| Formula | Method | Remark | Minimum activation energy over directions, referenced to bulk diffusion [eV] | Activation energy of the triple product sδD_gb minus that of bulk diffusion (easiest direction) [eV] |
|---|---|---|---|---|
| diffusion of S along the boundary of a Σ7 (321)[-111] symmetric tilt bicrystal of fcc Cu | DFT-r2SCAN | this method missed its lab check; may depend on the cell's width | -0.24 | -1.33 |
| O diffusion along the Σ5 (001) twist grain boundary in bcc Mo | RPBE | the same calculation in r2SCAN missed its lab check; the path in the bulk is nearly flat, and its top is unsure | 0.78 | -1.61 |